DFT results

crystal & symmetry & system & functional & remark & result \\
\hline
MnSbTe & P2_1/c & (001) surface plane, 5.9-Å-thick slab & PBEsol & - & WF 4.43 eV \\
Fe3As & P6_3/mmc & (0001) surface plane, 6.3-Å-thick slab & BEEF-vdW & - & net spin moment 1.95 μB per atom \\
Ag2TeSe4 & Pbam & P_{Se} (2-fold site), substituted fraction x = 1/16 & HSE06 & doubtful: the cells may differ in a second way, such as a distortion that only some of them made, so their differences needn't come from the stated change & N(E) within ~0.4 eV of EF 0.270 states/eV per atom \\
Cs2UI5Br & I4mm & - & rMS-RPBEl & - & highest spin magnetic moment among all atomic sites 2.103 μ_B \\
V3Cr5 & P4/mmm & - & r2SCAN & - & N(E) within ~0.2 eV of EF 0.600 states/eV per atom \\
Sc2CoGa & Fm-3m & (110) surface plane, 4.5-Å-thick slab & PBEsol & not the ground state & N(E) within ~0.2 eV of EF 0.927 states/eV per atom; highest spin magnetic moment among all atomic sites 0.000 μ_B \\
TiNbMoCo & F-43m & Cu substituting for Co, 1 in 8 & SOGGA & doubtful & total spin magnetic moment of the cell 0.890 μ_B \\
MgGa2 & - & (0001)-oriented film, ≈10 Å thick, Ga → In substitution at the outermost Ga sites & rVV10 & doubtful & N(E) within ~0.2 eV of EF 0.488 states/eV per atom \\
GdCu2In & - & (110)-oriented film, ≈9 Å thick, Gd → Hf substitution at the outermost Gd sites & PBEsol+SOC & - & net spin moment 0.89 μB per atom \\
Sc2PdAu & P4/mmm & (110) surface plane, 9.4-Å-thick slab & HISS & doubtful: it includes the strain energy of another functional's geometry & surface energy γ 1.25 J/m2 \\
ZrTi3Pd12 & P4/mmm & neutral Pd vacancy (site 4 of 5), 32-atom cell, from the pure elements & PET-OMat-S (machine-learned potential) & - & formation energy 2.23 eV \\
ordered In0.75Ga0.25Te0.5Se0.5 & Pm & - & PET-OMat-S+D3(BJ) (machine-learned potential) & - & Voigt–Reuss–Hill shear modulus 14.45 GPa; Young's modulus (Voigt–Reuss–Hill average) 36.29 GPa; Poisson's ratio (Hill) 0.255 \\